Calculated properties

P63/mmc K3As(0001) on P63/mmc WSe2(0001) by r2SCAN+rVV10 => ideal work of separation 0.358 J m-2, shortest distance across the interface 3.36 Å, interface dipole (ID) -1.82 eV
Ti(10$\bar{1}$1) [P6$_{3}$/mmc] grown on LaMg(100) [Pm$\bar{3}$m] by r2SCAN+rVV10 => ideal work of separation 2.31 J m-2, shortest distance across the interface 2.77 Å, interfacial contact potential 1.50 eV
SrSn$_{2}$As$_{2}$(0001) [R$\bar{3}$m] grown on TiN(100) [Fm$\bar{3}$m], coincidence cell 2 by r2SCAN+rVV10 => ideal work of separation 0.606 J m-2, shortest distance across the interface 2.96 Å, interfacial contact potential 1.02 eV
Ca$_{4}$As$_{2}$O(001) [I4/mmm] grown on Ge(100) [Fd$\bar{3}$m] by r2SCAN+rVV10 => ideal work of separation 0.962 J m-2, shortest distance across the interface 2.58 Å, interface dipole (ID) -1.66 eV
P4/mbm V3B2(100) on Pm-3m LaMg(110) by r2SCAN+rVV10 => ideal work of separation 3.19 J m-2, shortest distance across the interface 2.57 Å, interfacial contact potential 0.782 eV
Ir(111) [Fm$\bar{3}$m] grown on Au(110) [Fm$\bar{3}$m], coincidence cell 4 by r2SCAN+rVV10 => ideal work of separation 3.05 J m-2, shortest distance across the interface 2.66 Å, interfacial contact potential 0.555 eV
Pm-3m ThRh3(100) on Fm-3m CrN(100) by r2SCAN+rVV10 (remark: this method failed a lab check: work of separation) => ideal work of separation 3.53 J m-2
I4/mmm BaO2(001) on I-42d CuGaSe2(110) by r2SCAN+rVV10 => ideal work of separation 0.468 J m-2, shortest distance across the interface 1.92 Å, interface dipole (ID) -1.29 eV
Fm-3m TaC(100) on Fd-3m MgCu2(100) by r2SCAN+rVV10 => ideal work of separation 2.24 J m-2, shortest distance across the interface 1.90 Å, interfacial contact potential -0.800 eV
KTbS$_{2}$(10$\bar{1}$4) [R$\bar{3}$m] grown on BaSnO$_{3}$(100) [Pm$\bar{3}$m] by r2SCAN+rVV10 => ideal work of separation 2.12 J m-2, shortest distance across the interface 2.43 Å, interface dipole (ID) 0.322 eV
TaS$_{2}$(0001) [P6$_{3}$/mmc] grown on Hf(0001) [P6$_{3}$/mmc] by r2SCAN+rVV10 => ideal work of separation 3.39 J m-2, shortest distance across the interface 2.51 Å, interfacial contact potential 1.49 eV
Cr$_{3}$Si(100) [Pm$\bar{3}$n] grown on Mg(0001) [P6$_{3}$/mmc], coincidence cell 3 by r2SCAN+rVV10 => ideal work of separation 2.32 J m-2, shortest distance across the interface 2.59 Å, interfacial contact potential 0.975 eV
AgInTe$_{2}$(110) [I$\bar{4}$2d] grown on InGaSb$_{2}$(100) [P$\bar{4}$m2] [zincblende (110)] by r2SCAN+rVV10 => ideal work of separation 0.947 J m-2, shortest distance across the interface 2.68 Å, interface dipole (ID) 0.233 eV
Pm-3m Ca3PN(110) on P42/mnm SnO2(110), fit 2 by r2SCAN+rVV10 => ideal work of separation 1.61 J m-2, shortest distance across the interface 2.26 Å, interface dipole (ID) -3.72 eV
F-43m CdSe(110) on Pn-3m Cu2O(110), fit 2 by r2SCAN+rVV10 => ideal work of separation 0.913 J m-2, shortest distance across the interface 2.22 Å, interface dipole (ID) 0.141 eV
Ta$_{2}$C(10$\bar{1}$0) [P$\bar{3}$m1] grown on SrSn(010) [Cmcm] by r2SCAN+rVV10 => ideal work of separation 2.28 J m-2, shortest distance across the interface 2.81 Å, interfacial contact potential 1.84 eV
Hf$_{5}$Te$_{4}$(100) [I4/m] grown on BN(0001) [P6$_{3}$/mmc] by r2SCAN+rVV10 (remark: this method failed a lab check: work of separation) => ideal work of separation 0.198 J m-2
P21/m PbTi3O7(100) on I-42d CuGaS2(110) by r2SCAN+rVV10 => ideal work of separation 0.846 J m-2, shortest distance across the interface 1.83 Å, interface dipole (ID) -1.27 eV
MgO(100) [Fm$\bar{3}$m] grown on AgInTe$_{2}$(001) [I$\bar{4}$2d] by r2SCAN+rVV10 => ideal work of separation 0.205 J m-2, shortest distance across the interface 3.06 Å, interface dipole (ID) -0.327 eV
trigonal Si3N4(10-10) grown on RbLaS2(0001) by r2SCAN+rVV10 => ideal work of separation 1.47 J m-2, shortest distance across the interface 2.18 Å, interface dipole (ID) 4.79 eV
Pnma Ir3Si4(100) on C2/c Ta2O5(100) by r2SCAN+rVV10 (remark: this method failed a lab check: work of separation) => ideal work of separation 1.52 J m-2
Cu(001)/LaAlO$_{3}$(11$\bar{2}$0) interface by r2SCAN+rVV10 (remark: this method failed a lab check: a work of adhesion's change between two substrates) => ideal work of separation 1.20 J m-2, adhesion work (no more than twice the surface energy of the metal) 1.20 J m-2, contact angle (CA) 114 degrees
Fm-3m Al(111) on P4/mmm TaRu(110), fit 4 by r2SCAN+rVV10 => ideal work of separation 4.05 J m-2, shortest distance across the interface 2.52 Å, interfacial contact potential -0.552 eV
BaCO$_{3}$(100) [Pnma] grown on ZnTiO$_{3}$(0001) [R$\bar{3}$] by r2SCAN+rVV10 => ideal work of separation 0.873 J m-2, shortest distance across the interface 2.13 Å, interface dipole (ID) -0.0313 eV